## rhombohedral IGZO (ZnInGaO₄) (R3m), Be on the Zn site, ordered structure, neutral defect, directionally averaged
HSE06 (partly with r2SCAN force constants) + T-matrix and Boltzmann transport results
remark: the same calculation in r2SCAN missed its lab check; the real, disordered material conducts heat much less well
phonon thermal conductivity at 300 K and a defect density of 1 × 10¹⁷ cm⁻³: 25.4 W/m-K
300 K lattice thermal conductivity at a defect density of 1E18 cm-3: 25.4 W/m-K
κ_lat(300 K) at a defect concentration of 1×10¹⁹ cm⁻³: 25.1 W/m-K
lattice contribution to the thermal conductivity at 300 K with 1 × 10²⁰ defects per cm³: 23.0 W/m-K
lattice thermal conductivity (LTC) with 1 × 10^21 defects/cm^3 at T = 300 K: 15.8 W/m-K

## 4H-carborundum, vanadium on the Si site, 4H, site Si_k, q = -1, 2S = 2, n_def = 1 × 10²⁰ cm⁻³, no phonon-carrier scattering, directional avg.
PBEsol (partly with r2SCAN force constants) + T-matrix and Boltzmann transport results
remark: the same calculation in r2SCAN missed its lab check on dopants that give free carriers; the defect's scattering is probably a little low; leaves out scattering by the defect's spin or reorientation; from a small supercell, whose images affect the defect strongly; sensitive to a small gap between the defect's levels
LTC at 300 K with a 20 nm boundary MFP: 25.2 W/m-K
LTC at 300 K with a 100 nm boundary MFP: 54.0 W/m-K
LTC at 300 K with a 1000 nm boundary MFP: 97.2 W/m-K

## zinc-blende InP (F-43m), B on P's site, charge -2, no free-carrier scattering, 1e20 defects/cm³
HSE06 (partly with r2SCAN force constants) + T-matrix and Boltzmann transport results
remark: the same calculation in r2SCAN missed its lab check on dopants that give free carriers; the defect's scattering is probably a little low
LTC at 300 K with the defect modelled solely by changes in interatomic force constants: 42.7 W/m-K

## beta-Si3N4 (P63/m), Au on Si's site, charge -3, Au relaxed off the site, no free-carrier scattering, averaged over directions
PBEsol (partly with r2SCAN force constants) + T-matrix and Boltzmann transport results
remark: the same calculation in r2SCAN missed its lab check on dopants that give free carriers; the defect's scattering is probably a little low; rough, as it's largely extrapolated to long waves; this method makes the pure crystal's conductivity far too high
lattice thermal conductivity (LTC) with 1 × 10^21 defects/cm^3 at T = 300 K: 9.98 W/m-K

## bixbyite diindium trioxide, interstitial Zn, +2 charge state, 1 × 10²⁰ defects per cm³, excluding phonon scattering by free carriers
r2SCAN + T-matrix and Boltzmann transport results
remark: this method missed its lab check on dopants that give free carriers; the defect's scattering is probably a little low
phonon thermal conductivity at 300 K including only the defect's force-constant perturbation and not its mass: 9.47 W/m-K

## C (Fd-3m), Au on C's site, charge -1, 2 unpaired electrons, no free-carrier scattering
HSE06 (partly with r2SCAN force constants) + T-matrix and Boltzmann transport results
remark: the same calculation in r2SCAN missed its lab check on dopants that give free carriers; leaves out scattering by the defect's spin or reorientation; rough, as its spin state depends on the k-points
phonon thermal conductivity at 300 K and a defect density of 1 × 10¹⁷ cm⁻³: 2450 W/m-K
300 K lattice thermal conductivity at a defect density of 1E18 cm-3: 2120 W/m-K
κ_lat(300 K) at a defect concentration of 1×10¹⁹ cm⁻³: 1210 W/m-K
lattice contribution to the thermal conductivity at 300 K with 1 × 10²⁰ defects per cm³: 305 W/m-K
lattice thermal conductivity (LTC) with 1 × 10^21 defects/cm^3 at T = 300 K: 51.8 W/m-K

## alpha-aluminum(III) oxide, Fe on the Al site, charge state 0, 5 unpaired spins, defect concentration 1e20 cm⁻³
r2SCAN + T-matrix and Boltzmann transport results
remark: this method missed its lab check; leaves out scattering by the defect's spin or reorientation
lattice thermal conductivity perpendicular to the c axis at 300 K: 34.3 W/m-K
lattice thermal conductivity along the c axis at 300 K: 35.2 W/m-K

## wurtzite aluminium nitride (P6₃mc), Gd on the Al site, uncharged defects, mean over crystal directions
HSE06 (partly with r2SCAN force constants) + T-matrix and Boltzmann transport results
remark: the same calculation in r2SCAN missed its lab check
phonon thermal conductivity at 300 K and a defect density of 1 × 10¹⁷ cm⁻³: 336 W/m-K
300 K lattice thermal conductivity at a defect density of 1E18 cm-3: 314 W/m-K
κ_lat(300 K) at a defect concentration of 1×10¹⁹ cm⁻³: 242 W/m-K
lattice contribution to the thermal conductivity at 300 K with 1 × 10²⁰ defects per cm³: 113 W/m-K
lattice thermal conductivity (LTC) with 1 × 10^21 defects/cm^3 at T = 300 K: 29.7 W/m-K

## zinc-blende GeSi, Pt on the Ge site, ordered structure, neutral charge state
PBEsol (partly with r2SCAN force constants) + T-matrix and Boltzmann transport results
remark: the same calculation in r2SCAN missed its lab check; rough, as its electronic state depends on the k-points; the real, disordered material conducts heat much less well; rough, as an atom is too loosely held to be harmonic; the force constants are rough
phonon thermal conductivity at 300 K and a defect density of 1 × 10¹⁷ cm⁻³: 104 W/m-K
300 K lattice thermal conductivity at a defect density of 1E18 cm-3: 92.2 W/m-K
κ_lat(300 K) at a defect concentration of 1×10¹⁹ cm⁻³: 56.8 W/m-K
lattice contribution to the thermal conductivity at 300 K with 1 × 10²⁰ defects per cm³: 17.8 W/m-K
lattice thermal conductivity (LTC) with 1 × 10^21 defects/cm^3 at T = 300 K: 3.25 W/m-K

## beta-gallium sesquioxide, F on the O site, O_3c site (2 oct. Ga nearest neighbors), charge +1 e, defect conc. 1E20/cm³, w/o free-carrier scattering, directional avg.
PBEsol (partly with r2SCAN force constants) + T-matrix and Boltzmann transport results
remark: the same calculation in r2SCAN missed its lab check on dopants that give free carriers; the defect's scattering is probably a little low
LTC at 300 K with the defect modelled solely by changes in interatomic force constants: 16.0 W/m-K

## zinc-blende BP (F-43m), Sn on B's site, charge +1, no free-carrier scattering
HSE06 (partly with r2SCAN force constants) + T-matrix and Boltzmann transport results
remark: the same calculation in r2SCAN missed its lab check on dopants that give free carriers; from a small supercell, whose images affect the defect strongly
phonon thermal conductivity at 300 K and a defect density of 1 × 10¹⁷ cm⁻³: 528 W/m-K
300 K lattice thermal conductivity at a defect density of 1E18 cm-3: 485 W/m-K
κ_lat(300 K) at a defect concentration of 1×10¹⁹ cm⁻³: 353 W/m-K
lattice contribution to the thermal conductivity at 300 K with 1 × 10²⁰ defects per cm³: 151 W/m-K
lattice thermal conductivity (LTC) with 1 × 10^21 defects/cm^3 at T = 300 K: 42.7 W/m-K

## diamond cubic elemental silicon (Fd3̄m), Hf substitutional, neutral, Hf relaxed off-center, defect concentration 1 × 10²⁰ cm⁻³
HSE06 (partly with r2SCAN force constants) + T-matrix and Boltzmann transport results
remark: the same calculation in r2SCAN missed its lab check; from a small supercell, whose images affect the defect strongly
LTC at 300 K with the defect modelled solely by its mass difference ΔM: 64.2 W/m-K
LTC at 300 K with the defect modelled solely by changes in interatomic force constants: 73.6 W/m-K

## monoclinic hafnium(IV) oxide (P2₁/c), axes labelled in order of increasing length, a to c
r2SCAN + Boltzmann transport (3- and 4-phonon and isotope scattering) results
remark: not checked against measurements; the host's anharmonic force constants fit less well than usual
lattice contribution to the thermal conductivity parallel to a at 300 K: 13.2 W/m-K
b-axis lattice thermal conductivity κ_lat at 300 K: 14.7 W/m-K
lattice thermal conductivity perpendicular to the ab plane at 300 K: 11.2 W/m-K
experimental value: thermal conductivity 1.14 W/(m K) (monoclinic)